First-principles data

We ran harmonic transition-state theory on r2SCAN+rVV10//rev-vdW-DF2 on CH$_2$(ads) → CH(ads) + H(ads) on Si-terminated PtSi(011) (axes b < a < c) (remark: the same calculation in rev-vdW-DF2 missed its lab check on barriers) and found that its log10 of the forward rate constant in s⁻¹ at 200 °C is -5.5, its log10 of the forward rate constant in s⁻¹ at 300 °C is -2.2 and its log10 of the forward rate constant in s⁻¹ at 400 °C is 0.1.